Q: What does r2SCAN meta-GGA give for a stack of amorphous HfO2 and amorphous SiO2 between TiN(001) electrodes with 1.7 more O per nm² (interface 1 (with the amorphous HfO2)) (remark: one small model of the interface; the same calculation in HSE06 failed its lab check on electron barriers)?
A: The hole injection barrier from the electrode Fermi level into the oxide valence band is 3.34 eV.

Q: What does r2SCAN meta-GGA give for a stack of monoclinic HfO2(010) between Mo(110) electrodes (interface 1) (remark: one small model of the interface; the same calculation in HSE06 failed its lab check on electron barriers)?
A: The hole injection barrier from the electrode Fermi level into the oxide valence band is 3.47 eV.

Task: estimate the HSE06 hybrid DFT result for a MIM capacitor stack with an amorphous Al2O3 dielectric, TiN(001) electrodes and 5.2 added O atoms per nm² (interface 2) (remark: one small model of the interface; this method failed its lab check on electron barriers).
Answer: hole injection barrier from the electrode Fermi level into the oxide valence band 3.21 eV

Q: What does GGA-PBEsol give for a stack of amorphous HfO2 between W(110) electrodes (interface 1) (remark: one small model of the interface; the same calculation in HSE06 failed its lab check on electron barriers)?
A: The hole injection barrier from the electrode Fermi level into the oxide valence band is 2.88 eV.

Q: What does LAK give for a MIM capacitor stack with an amorphous HfO2 dielectric, TiN(001) electrodes and 5.2 added O atoms per nm² (interface 2) (remark: one small model of the interface; the same calculation in HSE06 failed its lab check on electron barriers)?
A: The hole injection barrier from the electrode Fermi level into the oxide valence band is 1.92 eV.

Q: What does HSE06 hybrid DFT give for a Ru(0001)/a-HfO2/Ru(0001) stack (interface 2) (remark: one small model of the interface; run without spin; this method failed its lab check on electron barriers)?
A: The hole injection barrier from the electrode Fermi level into the oxide valence band is 2.85 eV.

Q: What does r2SCAN meta-GGA give for a stack of monoclinic ZrO2(010) between TiN(001) electrodes with 5.5 more O per nm² (interface 1) (remark: one small model of the interface; the same calculation in HSE06 failed its lab check on electron barriers)?
A: The hole injection barrier from the electrode Fermi level into the oxide valence band is 2.76 eV.

Q: What does GGA-PBEsol give for a stack of amorphous SiO2 between Pt(111) electrodes (interface 2) (remark: one small model of the interface; the same calculation in HSE06 failed its lab check on electron barriers)?
A: The hole injection barrier from the electrode Fermi level into the oxide valence band is 2.29 eV.

Task: estimate the r2SCAN meta-GGA result for a Mo(110)/a-Al2O3/Mo(110) stack (interface 2) (remark: one small model of the interface; the same calculation in HSE06 failed its lab check on electron barriers).
Answer: hole injection barrier from the electrode Fermi level into the oxide valence band 2.99 eV

Task: estimate the LAK result for an a-SiO2 film with Mo(110) top and bottom electrodes and 1.8 × 10¹⁴ extra O atoms/cm² (interface 1) (remark: one small model of the interface; the same calculation in HSE06 failed its lab check on electron barriers).
Answer: hole injection barrier from the electrode Fermi level into the oxide valence band 3.76 eV

Q: What does LAK give for a stack of orthorhombic Hf0.5Zr0.5O2 between W(001) electrodes (interface 2) (remark: one small model of the interface; the same calculation in HSE06 failed its lab check on electron barriers)?
A: The hole injection barrier from the electrode Fermi level into the oxide valence band is 3.28 eV.